compound & space group & case & theory & remark & result \\
\hline
Ga₂In₂S₃Se & Pm, No. 6 & - & PBEsol & - & K_0 36 GPa \\
Sn₂PbBaO₆ & Amm2, No. 38 & fluorine replacing oxygen (6-fold site), 8.33% F & r2SCAN & - & lattice parameter a 8.472 Å; length of lattice vector b 5.864 Å; unit-cell edge length c 5.898 Å; average distance from the dopant site to its 2 nearest neighbors 2.280 Å; change in average atomic volume 5.244 % \\
MoVS₂Se₂ & P6̄m2, No. 187 & neutral molybdenum-site vacancy, 24-atom cell, from the pure elements & PET-OMat-S (machine-learned potential) & doubtful: it includes the strain energy of another functional's geometry & energy of formation 6.29 eV \\
MoTaTe₄ & P6̄m2, No. 187 & neutral tantalum-site vacancy, 24-atom cell, from the pure elements & r2SCAN+rVV10 & doubtful: it includes the strain energy of another functional's geometry & energy of formation 2.15 eV \\
rutile tungsten dioxide & P4₂/mnm, No. 136 & (100) surface plane, 7.5 Å film & PBE & - & electronic DOS in a window of about ±0.2 eV centered on the Fermi energy 0.413 states/eV per atom \\
Na4H3F & P4/mmm & (110) surface, 11.8 Å film & PBEsol+D3(BJ) & - & calculated E_g 3.47 eV \\
osbornite (titanium nitride) & - & carbon replacing nitrogen, 1 in 16 & PET-MAD-S 1.6 (machine-learned potential) & - & energy of substitution 1.58 eV \\
beta-zirconium nitride chloride & - & two-dimensional crystal, 1 layer & rev-vdW-DF2 & - & m_e* 0.58 m_e \\
Mg₂PbI₃Br₃ & Pm, No. 6 & - & PBEsol+D3(BJ) & - & formation energy -1.65 eV atom⁻¹ \\
VNbTaN₃ & P3m1, No. 156 & neutral tantalum antisite on the vanadium site, 24-atom cell, from the pure elements & SevenNet-l3i5 (machine-learned potential) & - & energy of formation -1.49 eV \\
corundum-type gallium(III) oxide & - & (0001) surface plane, 9.1 Å film & HSE06@PBE & - & IP 8.19 eV \\
ZnCu₃ & Pmmm, No. 47 & (110) surface plane, 6.3 Å film & PBEsol & - & surface energy per unit area 1.38 J m-2 \\
CdZnSSe & R3m & (11-20) surface, 8.0 Å film & PBE+D3(BJ) & - & IP 5.84 eV \\
TiIrO4 & Cmmm & - & PBE & - & cell volume per atom 10.9 Å3/atom \\
NbHf₂CN₂ & P3m1, No. 156 & neutral carbon-site vacancy, 24-atom cell, from the pure elements & optB88-vdW & doubtful: it includes the strain energy of another functional's geometry & energy of formation 1.87 eV \\
CdMgTe₂ & P3m1, No. 156 & (112̄0) surface plane, 9.2 Å film & PBEsol & - & CBM depth below vacuum 3.59 eV \\